DFT results

Formula & Symmetry & System & Functional & Remark & Result \\
\hline
AgPt intermetallic & P4/mmm & - & LDA & doubtful & density of states within about 0.4 eV of the Fermi level 0.654 states/eV per atom \\
bct Sn & I4/mmm & - & PBEsol & - & density of states within about 0.4 eV of the Fermi level 0.523 states/eV per atom; elastic constant C11 67.75 GPa; elastic constant C12 52.42 GPa; elastic constant C13 55.97 GPa; elastic constant C33 44.79 GPa; elastic constant C44 14.62 GPa \\
LiMg intermetallic & P4/mmm & 1:1 superlattice & PBEsol & - & density of states within about 0.4 eV of the Fermi level 0.409 states/eV per atom; Drude plasma energy (mean over directions) 7.020 eV; Drude plasma energy (in the basal plane) 7.001 eV; Drude plasma energy (along c) 7.059 eV; resistivity times mean free path, ρλ (mean over directions) 9.779 10⁻¹⁶ Ω m²; resistivity times mean free path, ρλ (in the basal plane) 9.864 10⁻¹⁶ Ω m² \\
yttrium lutetium boride Y$_2$LuB$_6$ & R$\bar{3}$m & - & PBE & - & density of states within about 0.4 eV of the Fermi level 0.309 states/eV per atom; shear modulus (Hill average) 159.5 GPa; Young's modulus (Hill average) 364.0 GPa; energy of mixing from YB2 and LuB2 in the P6/mmm structure 6.210 meV/atom; Poisson's ratio (Hill average) 0.141; longitudinal speed of sound in a polycrystal 7.638 km/s \\
bcc Rb & - & - & AM05 & - & density of states within about 0.4 eV of the Fermi level 0.905 states/eV per atom \\
lanthanum lead telluride LaPbTe$_2$ & P4/mmm & - & PBEsol & - & density of states within about 0.4 eV of the Fermi level 0.567 states/eV per atom; highest zone-centre vibration of the computed cell 144.2 cm⁻¹; energy of mixing from LaTe and PbTe in the Fm-3m structure 49.20 meV/atom \\
V & Im-3m & - & PBE & - & density of states within about 0.4 eV of the Fermi level 1.634 states/eV per atom \\
MgLu intermetallic & R$\bar{3}$m & - & PBEsol & - & density of states within about 0.4 eV of the Fermi level 0.966 states/eV per atom; shear modulus (Hill average) 25.91 GPa; Young's modulus (Hill average) 65.81 GPa; elastic constant C11 99.43 GPa; elastic constant C12 28.16 GPa; elastic constant C13 14.88 GPa \\